Sc4Pd2AgIn [R-3m]
functional: r2SCAN meta-GGA
volume: 19.5 Å³/atom